DFT results

compound & space group & system & expt. & method & remark & result \\
\hline
TiSiC2 & P3m1 & Al substituting for Si (site 1 of 2), 1 in 8 & - & LAK & doubtful: it includes the strain energy of another functional's geometry & substitution energy E$_{sub}$ 1.44 eV \\
L10 CoPt & P4/mmm & (110) surface, 9.4 Å film & - & DFT-PBEsol & - & mean nearest-neighbour (NN) spacing 2.570 Å; separation of the film's two opposite outermost atomic planes 7.488 Å; shortest interatomic distance 2.551 Å \\
monoclinic GeSi$_{4}$ & C2/m, No. 12 & Ga incorporated on the Ge sublattice ($\mathrm{Ga_{Ge}}$), 1-in-6 replacement & - & DFT-PBEsol & - & unit-cell edge length a 6.717 Å; unit-cell parameter b 3.881 Å; c 15.91 Å; ⟨d$_{NN}$⟩ (dopant site, 4-fold coordination) 2.377 Å; relative variation of the volume per atom 0.043 % \\
rock-salt HfC(001) & - & 16.1 Å thick & - & DFT (LDA) & - & calculated band gap 0.00 eV \\
AgInS2 & R-3m & (11-20) surface, 5.7 Å film & - & PET-OMat-S (machine-learned potential) & - & surface energy γ 0.59 J/m^2 \\
rhombohedral Al$_{2}$PSb(11$\bar{2}$0) & R3m, No. 160 & 10.3 Å thick & - & DFT-PBEsol & - & mean nearest-neighbour (NN) spacing 2.425 Å; separation of the film's two opposite outermost atomic planes 9.197 Å; shortest interatomic distance 2.323 Å \\
rhombohedral SbI$_{3}$ & R$\bar{3}$, No. 148 & sheet, 2-layer & bulk SbI3 (R-3): band gap = 2.2 eV & r2SCAN+D3(BJ) & - & calculated band gap 2.36 eV \\
ilmenite NiTiO$_{3}$(0001) & R$\bar{3}$, No. 148 & 4.5 Å thick & - & DFT-PBEsol & doubtful & surface energy γ 1.96 J/m^2 \\
tetragonal Mn$_{2}$CoPd(110) & P4/mmm, No. 123 & 4.1 Å thick & - & DFT-r2SCAN & doubtful: it includes the strain energy of another functional's geometry & surface energy γ 2.00 J/m^2 \\
YTe & P63/mmc & - & - & MACE-MPA-0 (machine-learned potential) & - & E$_{form}$ -1.37 eV per atom \\
Y2AlSc4N7 & C2/m & - & - & PET-OMAD-S (machine-learned potential) & - & mean atomic volume 11.7 Å3/atom \\
alpha-Ti(11$\bar{2}$0) & - & 5.9 Å thick & - & DFT-PBEsol & doubtful & N(E) within ~0.2 eV of E$_{F}$ 1.227 states/eV per atom \\
orthorhombic Ru$_{2}$PSb & Pmn2$_{1}$, No. 31 & - & - & PW91 & - & N(E) within ~0.2 eV of E$_{F}$ 0.546 states/eV per atom \\
rhombohedral Ge$_{2}$TeSe & R3m, No. 160 & Bi incorporated on the Te sublattice ($\mathrm{Bi_{Te}}$) (site 2 of 2), 1-in-8 replacement & - & DFT-PBEsol & - & substitution energy E$_{sub}$ 0.91 eV \\
rhombohedral CoAg(11$\bar{2}$0) & R$\bar{3}$m, No. 166 & 8.1 Å thick & - & MACE-MPA-0 (machine-learned potential) & - & surface energy γ 0.92 J/m^2 \\
Sn$_{2}$PtSSe$_{5}$ & - & sheet & - & DFT-PBEsol & doubtful & electron affinity 4.72 eV \\